| Compound | Symmetry | Case | Theory | Remark | Effective mass of electrons [m_0] |
|---|---|---|---|---|---|
| SnZrS3Se | P3m1 | +1.5% strain applied along the [1-100] axis | GLLB-SC | doubtful | 0.49 |
| ordered Hf0.5Zr0.5Cl4 | P-1 | -3.6% equibiaxial strain in (100), other strain components zero | PBE+D3(BJ) | - | 2.92 |
| ordered SnS1.25Se0.75 | Cm | biaxial ε_∥ = -1.5%, (001) plane | GGA-PBEsol | - | 0.36 |
| ordered Ge0.25Si0.75O2 | C2 | - | PBEsol+D3 | - | 0.68 |